Task: estimate the GGA-PBEsol result for cubic intermetallic UAuCu4 [#216] (uniaxial [001] strain of +2.4%) (remark: not the ground state).
Answer: DOS within ~0.2 eV of EF 1.806 states/eV per atom, spin polarization around the Fermi energy 79.89 %, strain energy 2.927 meV atom⁻¹ and uniaxial stress (tension positive) 2.864 GPa

Task: estimate the HSE result for Ruddlesden-Popper Sr2HfO4 [#139].
Answer: heat of formation -3.32 eV/atom